When ScHfRuPt in F-43m is calculated with DFT (PBEsol) (remark: without LO-TO splitting), the highest zone-center phonon is 242 cm⁻¹.

We ran HSE06 hybrid DFT on ordered ZnS<sub>0.75</sub>Te<sub>0.25</sub> in R3m (ε_[0001] = -4.5%, uniaxial) and found that its volume is 21.6 Å³ per atom.

When Y<sub>2</sub>Au<sub>3</sub>Si in R-3m is calculated with HSE06 hybrid DFT, the formation energy is -0.60 eV per atom.

We ran PET-MAD-S 1.6 (machine-learned potential) on PbGa2MgN4 in Pmm2 and found that its formation energy is -0.27 eV per atom.

When Nb2GaC MAX phase in P63/mmc is calculated with HSE12, the density of states within about 0.2 eV of the Fermi level is 0.311 states/eV per atom.

When AuPO<sub>4</sub> in I-4 is calculated with DFT (PBEsol), the shear modulus (Hill average) is 44.96 GPa, the Young's modulus (Hill average) is 108.2 GPa, the elastic constant C11 is 237.9 GPa, the elastic constant C12 is -52.86 GPa and the elastic constant C13 is 39.95 GPa.

When RbSnInBr<sub>4</sub>Cl<sub>2</sub> in C2 is calculated with r²SCAN+D3(BJ) (remark: without LO-TO splitting), the highest zone-center phonon is 238 cm⁻¹.

We ran DFT (PBEsol) on CaLaRh2 in P4/mmm and found that its lowest optical phonon at the zone centre (negative if imaginary) is 80.74 cm⁻¹, its resistivity from phonons at 300 K (in the basal plane) is 19.44 μΩ cm, its resistivity from phonons at 300 K (along c) is 14.65 μΩ cm, its electron-phonon coupling constant λ is 0.336 and its electrons' mean free path at 300 K is 8.664 nm.

We ran DFT (PBEsol) on ZrMnZn<sub>4</sub> in F-43m and found that its density of states within about 0.2 eV of the Fermi level is 0.296 states/eV per atom, its spin polarisation near the Fermi level is -97.80 %, its shear modulus (Hill average) is 76.04 GPa, its Young's modulus (Hill average) is 189.5 GPa, its elastic constant C11 is 226.4 GPa and its elastic constant C12 is 73.19 GPa.

We ran WC on NbWRhAl in P4mm (remark: doubtful: it includes the strain energy of another functional's geometry) and found that its formation energy is -0.26 eV per atom.

When Sr<sub>4</sub>GeTeI<sub>2</sub> in P2/m (ε_[100] = -1.5%, uniaxial) is calculated with r2SCAN meta-GGA, the lattice constant a is 8.179 Å, the lattice constant b is 4.760 Å, the lattice constant c is 8.394 Å, the density is 4.324 g/cm³, the mean distance to the nearest neighbour is 3.219 Å and the shortest distance from I to its first shell of neighbours is 3.485 Å.

When beta-WP<sub>2</sub> ((100) in-plane biaxial strain of +2%) is calculated with MACE-MPA-0 (machine-learned potential), the energy relative to the unstrained cell is 13.54 meV/atom and the mean in-plane stress, positive in tension is 7.114 GPa.

When Sc<sub>4</sub>HfTiIr<sub>6</sub> in C2/m ((100) in-plane biaxial strain of -1%) is calculated with HSE06 hybrid DFT, the density of states within about 0.4 eV of the Fermi level is 0.281 states/eV per atom, the energy relative to the unstrained cell is 4.106 meV/atom and the mean in-plane stress, positive in tension is -4.022 GPa.

We ran r²SCAN+SOC on HfNiP in P-6m2 ((0001) in-plane biaxial strain of -1.2%) and found that its density of states within about 0.2 eV of the Fermi level is 0.499 states/eV per atom, its mean Fermi velocity is 4.535 10⁵ m/s, its energy relative to the unstrained cell is 5.506 meV/atom and its mean in-plane stress, positive in tension is -5.390 GPa.

We ran DFT (PBEsol) on In<sub>4</sub>AlPSb<sub>4</sub> in R3m (remark: without LO-TO splitting) and found that its highest zone-center phonon is 311 cm⁻¹.

When BeZnS2 in I-42d is calculated with HSE06 hybrid DFT, the formation energy is -1.04 eV per atom.

We ran PET-OMat-S (machine-learned potential) on Zr<sub>3</sub>AuAl<sub>3</sub>Si<sub>2</sub> in P-62m (remark: without LO-TO splitting) and found that its highest zone-center phonon is 337 cm⁻¹.

When chalcopyrite CuBS<sub>2</sub> ((100) in-plane biaxial strain of +1.5%) is calculated with r²SCAN-L, the volume is 14.4 Å³ per atom.

When ordered HgS<sub>0.8</sub>Se<sub>0.2</sub> in R3m is calculated with DFT (PBEsol), the lowest optical phonon at the zone centre (negative if imaginary) is 17.63 cm⁻¹.

When PdSnS<sub>2</sub> in R-3m is calculated with HSE06 hybrid DFT, the calculated band gap is 0.00 eV.

When PdF4 in I41md is calculated with HSE06 hybrid DFT, the calculated band gap is 2.94 eV.

When Co4Ti3Al in Im-3m is calculated with PET-OMat-S (machine-learned potential) (remark: without LO-TO splitting), the highest zone-center phonon is 319 cm⁻¹.

We ran r2SCAN meta-GGA on RbNa4CuO2Se in P4/mmm (on the lattice of KNa4CuO2Se) (remark: doubtful: two programs disagree under PBEsol) and found that its birefringence (extraordinary less ordinary index) is 0.024.

We ran DFT (PBEsol) on Rb<sub>4</sub>Pd<sub>2</sub>As<sub>3</sub>P in Pm and found that its electron effective mass is 0.40 electron masses.